DFT results

film of cubic ZrO$_2$(110) on RbIO$_3$(11$\bar{2}$0) | r²SCAN+rVV10 | work of separation 1.11 J/m² | shortest distance across 2.18 Å | interface dipole 0.03 eV
film of tetragonal ZrO$_2$(101) on CaZn$_2$As$_2$(0001) | r²SCAN+rVV10 | work of separation 0.72 J/m² | shortest distance across 2.03 Å | interface dipole -0.45 eV